Simulation summary

single Y atom on free-standing ML 1H-TaS2 with one empty S column by rev-vdW-DF2 (remark: the same calculation in r2SCAN+rVV10 missed its lab check) -> energy relative to the free atom (at the transition state for passing through) -3.77 eV, energy relative to bulk Y (at the transition state for passing through) 0.46 eV, energy relative to an adatom on the pristine sheet (at the transition state for passing through) 2.90 eV
single Sn atom on suspended 1H-MoS2 monolayer with a 21.8° 5-7 tilt grain boundary having S-S bonds by rev-vdW-DF2 on r2SCAN+rVV10 geometries (remark: the same calculation in r2SCAN+rVV10 missed its lab check; the top is a crossing of two electronic states) -> energy relative to the free atom (at the transition state for passing through) -0.68 eV, energy relative to an adatom on the pristine sheet (at the transition state for passing through) 0.52 eV
one Sb atom on free-standing monolayer 1H-WS2 with two S vacancies, one in each face and as close as they can be by RPBE on r2SCAN+rVV10 geometries (remark: the same calculation in r2SCAN+rVV10 missed its lab check) -> energy relative to the free atom (at the transition state for passing through) 3.18 eV, energy relative to an adatom on the pristine sheet (at the transition state for passing through) 3.09 eV
one Al atom on free-standing monolayer 1T-TiS2 with one S vacancy in the upper face by r2SCAN+rVV10 (remark: this method missed its lab check) -> energy relative to the free atom (at the transition state for passing through) -1.64 eV, energy relative to bulk Al (at the transition state for passing through) 2.09 eV, energy relative to an adatom on the pristine sheet (at the transition state for passing through) 1.88 eV